Simulation summary

[PBEsol] Ba2NiGe in R3m: direction-averaged ρλ = 35.97 10⁻¹⁶ Ω m², ρλ perpendicular to the c-axis = 30.61 10⁻¹⁶ Ω m², c-axis resistivity–mean free path product = 55.41 10⁻¹⁶ Ω m², νH = 0.344
[PBEsol] TaRhPtPd in I-4m2: direction-averaged ρλ = 11.27 10⁻¹⁶ Ω m², ρλ perpendicular to the c-axis = 12.47 10⁻¹⁶ Ω m², c-axis resistivity–mean free path product = 9.452 10⁻¹⁶ Ω m², νH = 0.309, longitudinal wave speed cL in a polycrystal = 5.147 km s⁻¹, transverse elastic wave velocity in the polycrystal = 2.704 km s⁻¹